alpha-quartz SiO2 [No. 154], zirconium–copper defect pair (Zr_{Si}–Cu_{i}), charge 0, spin 1/2, about C1 symmetry, nucleus: Cu with 3 O at 2.13 to 2.44 Å and 1 Zr at 2.61 Å, part of the defect and with the most spin
functional: DD-PBE0 on HSE06 geometries
remark: this charge is never the stable one
net unpaired spin inside the atomic Voronoi polyhedron: 0.420 electrons

(10-10) surface of LaCl3, reaction La(OH)2* + Cl* → La vacancy + LaCl(OH)2(g) at a top La atom (originally bonded to 8 Cl), lateral cell area of 1.96 nm²
functional: HSE06-D3(BJ)//r²SCAN+rVV10
remark: not checked against measurements
E_des of the etch product: 5.46 eV

reaction Al(CH3CH(CH2)CH3)2Br* → Al(CH3CH(CH2)CH3)2* + Br* on Al-terminated D023-ZrAl3(110)
functional: rev-vdW-DF2
remark: this method puts whole depositions too far uphill
energy of reaction with all species adsorbed separately: -0.14 eV

gaseous YCl3(NMe3), name: trichloro(trimethylamine)yttrium
functional: ωB97M-V without VV10//ωB97X-D3(BJ)
magnitude of the dipole moment: 5.82 D

a Si dangling bond (backed by two Si and one Ge) with added H near the interface of SiO2 on Si0.5Ge0.5(001) strained to Si, 0.8 Å into the Si0.5Ge0.5 from interface 2
functional: HISS
remark: one site in one model; shallow levels aren't counted; a lower structure may be missing
stable charge state across the Si0.5Ge0.5 band gap: 0.00 e

GeF3-OSi(OH)3 + OH⁻ reaction in water (Ge–O bond breaking, Ge silicate cluster model), 1 M etchant, 3 more waters treated explicitly, associative channel
functional: r²SCAN-D4/SMD//B3LYP-D4
remark: this method missed its lab check
G(fifth intermediate, adduct) − G(separated reactants) at 25 °C: -117.5 kJ/mol
G_rel of the 6th TS (Ge–O bond scission, T = 25 °C, zero at separated reactants): -112.0 kJ/mol
relative free energy of the product complex (PC) at 25 °C, with the sum of the isolated reactants set to zero: -131.6 kJ/mol

InGaZnO4 [No. 10], gallium–vacancy defect pair (GaZn–VIn), with an ordered cation distribution, In sublattice site surrounded by 6 O at 2.19 Å on average, net spin moment 1 μB when the charge is -1 and 0 μB when it is -2
functional: DD-r²SCAN
remark: from an extrapolated curve; such barriers missed their lab check, and real ones can be far lower
ΔEb for hole capture, q = -2 (classical, from potential energy curves along the configuration coordinate): 0.16 eV

amorphous In-Ga-Zn oxide (In:Ga:Zn = 1:2:1), O atom (bonded to 1 Ga and 3 Zn; 2.47 Å from the defect) at interstitial H (charge -1; as H on metal; nearest metals Zn at 1.7 Å, Ga at 1.9 Å, Zn at 2.4 Å, Ga at 2.5 Å and In at 3.4 Å)
functional: HSE06 on r²SCAN geometries
remark: such values missed their lab check; a learned potential made the glass; usually not the lowest form at this charge; the sign means little, as η is near 1
¹⁷O quadrupolar coupling constant C_Q: -1.91 MHz

Zr/o-Hf0.5Zr0.5O2/Zr stack in short circuit ((001)-oriented Pca2_1 film, (0001)-oriented metal), 8 cation planes thick, ordered alloy, hcp Zr strained to fit the film, abrupt single-domain model, polarization counted from cubic fluorite, polarized from bottom to top, with one O moved from the film's outermost layer into the electrode at the bottom interface, one per 79 Å², neutral cell, planes counted from the interface that the polarization points away from
functional: r²SCAN+rVV10
remark: not checked against measurements; the electrode is strained by up to 6.6%; an electrode reconstructed
Bader charge averaged over the cations in cation plane 1: 2.17 e
Bader charge averaged over the cations in cation plane 2: 2.66 e
Bader charge averaged over the cations in cation plane 3: 2.67 e
Bader charge averaged over the cations in cation plane 4: 2.67 e
Bader charge averaged over the cations in cation plane 5: 2.67 e
Bader charge averaged over the cations in cation plane 6: 2.67 e

niobium cluster (n = 2) on a monolayer MoTe2 support, lowest total energy among the structures sampled, no cluster-surface reaction
functional: DFT (PBEsol)
remark: the same calculation in r2SCAN+rVV10 missed its lab check; rests on an intact structure that is metastable against reacting with the surface; a cluster changed between flat and heaped in this method; the heaped form may be barely stable, or a saddle; the flat form isn't level
binding energy per atom relative to isolated adatoms (positive = bound): 1.15 eV
dissociation energy for loss of one atom as an isolated adatom: 2.29 eV
energy per atom relative to the bulk metal: 3.91 eV

amorphous In-Ga-O with In:Ga = 1:5, O atom (bonded to 1 In and 2 Ga; 2.86 Å from the defect) at an O vacancy holding two H (charge 0; as two H on metals; the missing O was bonded to 1 In and 2 Ga; nearest metals Ga at 1.6 Å, Ga at 2.1 Å, In at 2.4 Å, Ga at 3.2 Å and Ga at 3.6 Å)
functional: LAK on r²SCAN geometries
remark: such values missed their lab check; a learned potential made the glass
¹⁷O quadrupolar coupling constant C_Q: 4.86 MHz

elementary step SiH3CH3* → SiH2CH3* + H* on the Si termination of tetragonal WSi2(112) at 6.4 nm⁻² Br precoverage, simulation cell of 1.24 nm² in the surface plane
functional: optB88-vdW//rev-vdW-DF2
remark: the same calculation in rev-vdW-DF2 missed its lab check on clean surfaces' barriers; the layer has a lower arrangement that the search missed; the surface itself rearranges
transition-state energy referenced to the vapour-phase reactant: 0.67 eV

(2×1)-reconstructed Si(100) surface with each dimer atom capped by one Br, C atom (in CH3AlCl; bonded to 3 H and Al) of reacted AlMe2Cl (split into CH3AlBrCl (with Br from the slab, with no bond to the surface) and CH3 (on Si)), surface coverage 0.85 nm⁻²
functional: HSE06 ΔSCF on r²SCAN+rVV10 geometries
remark: its lab check passed, but had no case like this; other products may be lower
binding energy Eb of the carbon 1s level with respect to the vacuum level of the surface without adsorbates (calibrated to one measured line): 288.43 eV

Si-terminated bare CoSi2(111) surface (outermost trilayer Si-Co-Si), reacted SiI4 (split into I2Si (on Co and Si) and 2 × I (on Co and Si)), surface coverage 0.91 nm⁻²
functional: r²SCAN on r²SCAN+rVV10 geometries
remark: other products may be lower
adsorbate-modified work function: 4.56 eV

bare ZnO(10-10) in the wurtzite structure, ordered monolayer of the carboxylic acid C3H6O2 (R-COOH → RCOO* + H*, R = ethyl, H* on a surface anion)
functional: optB88-vdW on rev-vdW-DF2 geometries
remark: this kind of calculation missed its lab check
surface coverage that minimizes the energy per molecule (out of 2.98, 3.98 and 4.47): 2.98 molecules/nm²

a-In–Ga–Zn–O with cation ratio In:Ga:Zn = 3:1:2, Ga atom (with a share of the trapped electrons; neighbours O at 1.88, 1.90 and 1.93 Å; nearest metal Zn at 2.41 Å; 2.97 Å from the defect) at interstitial H (charge -1; as a hydroxyl; nearest metals Ga at 2.3 Å, In at 2.6 Å, In at 2.8 Å, In at 2.8 Å and Ga at 3.0 Å)
functional: r2SCAN meta-GGA
remark: not checked against measurements; a learned potential made the glass; it may ionize in a larger cell; metals trap two of the electrons, and in HSE06 such forms are almost never as stable as charge +1; without the cell's charged background, about 0.2 eV higher per unit of positive charge; with the core hole its sign may differ
Ga 1s BE shift (initial state only) vs. mean Ga BE of the defect-free film: -0.18 eV
initial-state Ga 1s core-level shift (CLS) from the same atom's binding energy in the pristine structure: 0.01 eV

Ta2NiSe7 [No. 12], at the r2SCAN equilibrium geometry, lattice constants ordered b < a < c
functional: r²SCAN + Boltzmann transport with a constant relaxation time
remark: this method missed its lab check on Hall coefficients for a constant mean free path; without dispersion, so weakly bound layers or chains may lie too far apart; so anisotropic that a polycrystal's value can lie far from the mean
orientation-averaged normal Hall coefficient at 295 K (low field, negative for n-type conduction): 44.9 ×10⁻¹⁰ m³/C

clean GaAs(110) surface, etch step (*As)(*Br)GaBr2 → the surface without it + GaBr3(g) (GaBr3 leaving; once the site has reacted with 3 Br2), periodic slab with a lateral area of 1.35 nm²
functional: r²SCAN+rVV10
remark: not checked against measurements
ΔEr (final state: separated products): 1.11 eV

pristine aluminum (111) substrate, C atom (bonded to 3 H and Al; one of 2 alike) of intact adsorbed AlMe2(OiPr), surface coverage 0.91 nm⁻²
functional: PBEsol ΔSCF on r²SCAN+rVV10 geometries
remark: its lab check passed, but had no case like this
BE(C 1s) relative to the Fermi edge with single-line experimental calibration: 283.59 eV

amorphous In-Ga-O with In:Ga = 1:1, O atom (neighbours Ga at 1.84 Å (which has 4 O), In at 2.08 Å (5 O), In at 2.14 Å (5 O); 3.66 Å from the defect) at an O vacancy (charge +2; the missing O was bonded to 1 In and 2 Ga; nearest metals Ga at 1.7 Å, Ga at 1.8 Å, In at 2.1 Å, Ga at 2.9 Å and Ga at 3.2 Å), broadening width 1 eV, energies corrected to reproduce the experimental peak in ZnO
functional: r²SCAN with half a core hole
remark: such values missed their lab check; a learned potential made the glass; includes a lasting rearrangement of the glass
oxygen K-edge photoabsorption onset (defined by σ reaching 0.25 Mb): 531.93 eV
centroid energy of the O K-edge absorption spectrum between 528 and 548 eV: 538.73 eV
oxygen K-edge absorption peak energy (1st of 3 peaks): 533.5 eV
E_peak (O K-edge XAS, 2nd of 3 peaks): 536.0 eV
position of the 3rd of 3 oxygen K-edge X-ray absorption peaks: 539.8 eV

cristobalite-like GeSe2 [No. 122], phosphorus interstitial defect (P_{i})
functional: r²SCAN+rVV10 with HSE06 band edges
remark: a lower state may be missing; the guest may have taken a host atom's site
(1+/1-) CTL above the VBM: 1.02 eV
(1+/1-) CTL below the CBM: 1.35 eV

amorphous In-Zn-O with In:Zn = 5:1, interstitial H (charge 0; with a neutral H atom or a hole on O)
functional: HSE06 on r²SCAN geometries
remark: not checked against measurements; a learned potential made the glass; such forms are almost never the stable ones; most sites ionize in HSE06
SD of the complete ESR hyperfine pattern from In, Ga and H (4-site average): 33.0 mT
minimum standard deviation of the full EPR spectrum due to In, Ga and H hyperfine coupling among 4 sites: 21.7 mT
σ of the entire EPR pattern (In, Ga and H hfs), max of 4 sites: 51.4 mT
site-to-site scatter (1σ, 4 sites) in the standard deviation of the entire EPR pattern arising from In, Ga and H hyperfine interactions: 12.8 mT

silicon dangling bond bonded to three N with P substituted for the silicon atom, near the interface of Si3N4 on the polar faces of Al0.25Ga0.75N, amorphous Si3N4 on Al0.25Ga0.75N(000-1) (N face), interface no. 2, 5.1 Å from the interface into the Si3N4
functional: HISS
remark: one site in one model; shallow levels aren't counted; the defect moves or rebonds away from this site
lowest-energy charge state with the Fermi level at the Al0.25Ga0.75N valence band edge: 2 e
favored charge state under n-type-limit conditions, EF = EC of Al0.25Ga0.75N: -2 e

anion-site As-doped (2.08%) layered hexagonal GaN, constrained flat, unstrained Ga48N47As supercell
functional: r²SCAN+rVV10
remark: not checked against measurements
a-axis length: 3.313 Å
unit-cell parameter c: 4.786 Å

interstitial O near the interface of Al2SiO5 on GaN(0001), 1.3 Å into the amorphous Al2SiO5 from interface 2, the N face, (000-1), of GaN against Al2SiO5, bonded to 2 Al + 1 Si at charge +2, bonded to 3 Al at charge -2
functional: HSE06 hybrid DFT
remark: one site in one model; one charge is only metastable; the glass itself may hold the carrier; the defect moves or rebonds away from this site; this method missed its lab check
+2/+1 trap level above the GaN valence band edge: -0.59 eV
distance below the GaN CBM of the Fermi level at which charge states +2 and +1 have equal formation energy: 3.80 eV
(+2/+1) charge transition level above the VBM of amorphous Al2SiO5: 0.34 eV
EC − Et (+2/+1, a-Al2SiO5): 5.37 eV

theta-Al2O3 [No. 12], magnesium–vacancy defect pair (MgAl–VAl), charge state -1, total spin 3/2, on two Al sites coordinated by 4 and 6 O atoms at average distances of 1.77 and 1.93 Å respectively, approximate point group Cs
functional: r²SCAN on HSE06 geometries
remark: the ground state is unsure
spin population summed over all Al atoms: -0.04 electrons
spin population summed over all Mg atoms: 0.00 electrons
spin population summed over all O atoms: 3.04 electrons

Ge(100)-(2×1), with one Cl on each dimer atom, etch step (*Ge)GeCl3 + HF(g) → *GeH + GeCl3F(g) (HF breaking the last Ge-Ge back bond; once the site has reacted with 2 Cl2), 1.28 nm² cell
functional: RPBE//r²SCAN+rVV10
remark: not checked against measurements; includes the strain of a crowded layer
adsorption energy E_ads before reaction (negative = exothermic): 0.08 eV

a-In–Ga–Zn–O with cation ratio In:Ga:Zn = 4:1:1, Zn atom (bonded to 4 O; 3.54 Å from the defect) at interstitial H (charge +1; as a hydroxyl; nearest metals Ga at 2.7 Å, In at 2.7 Å, In at 2.8 Å, In at 2.9 Å and In at 3.0 Å)
functional: LAK on r²SCAN geometries
remark: such values missed their lab check; a learned potential made the glass; includes a lasting rearrangement of the glass
QCC C_Q for Zn-67: -23.7 MHz

bare bixbyite In2O3(111), surface In atom (bonded to 4 O, and to O of the adsorbate; 0.9 Å below the adsorbate-free surface's top heavy atom) beside adsorbed atomic O, coverage 0.56 per nm²
functional: r²SCAN ΔSCF on r²SCAN+rVV10 geometries
remark: its calibration, in a metal, may not carry over; a bond of the surface opens
binding energy Eb of the indium 3d5/2 level with respect to the vacuum level of the surface without adsorbates (calibrated to one measured line): 449.08 eV

zinc-blende GaP, zirconium substitutional on gallium (ZrGa), charge -1, spin 1, about Td symmetry, nucleus: P with 4 Ga at 2.35 to 2.36 Å, 9.74 Å from the atom with the most spin, mean of 12 alike
functional: HSE06 hybrid DFT
net unpaired spin inside the atomic Voronoi polyhedron: 0.002 electrons

C-type Sc2O3, magnesium substitutional on scandium (MgSc), Sc site with O coordination number 6 and average bond distance 2.12 Å, supercell moment 1 μB for charge 0, 0 μB for charge -1, metastable atomic arrangement for charge -1
functional: r2SCAN meta-GGA
remark: the same atoms are lower as another defect; this method missed its lab check
(0/1-) CTL above the VBM: 0.19 eV
(0/1-) CTL below the CBM: 4.24 eV

gaseous LaEt2(NH2)⁻, doublet, anion of: amidodiethyllanthanum
functional: ωB97X-D3(BJ)
zero-point energy correction: 3.993 eV